Computed values

Formula; Space group; Case; Functional; Remark; Result
4H-SiC; -; vacancy-boron pair (V(Si)–B(C)), on the hexagonal site of Si and the quasi-cubic site of C, magnetic moment 1 μB at charge +2 and 0 μB at charge +1, metastable configuration at charge +1; HISS; "it has rearranged away from the named sites; a lower state was found; one charge is never the lowest (negative U); the same atoms are lower as another defect; other motions may carry the capture; the carrier moves to other atoms on the way, and a lower barrier may exist; such barriers missed their lab check, and real ones can be far lower"; Marcus capture barrier (hole capture at charge +1) 0.93 eV
alpha-quartz SiO2; P3221, no. 154; hydrogen-aluminum pair (H(i)–Al(Si)), net magnetization 0 μB (q = 0), 1 μB (q = -1); DFT-r2SCAN; "one charge is never the lowest (negative U); other motions may carry the capture; one vibration describes it poorly; from an extrapolated curve; such barriers missed their lab check, and real ones can be far lower"; Marcus capture barrier (hole capture at charge -1) 0.26 eV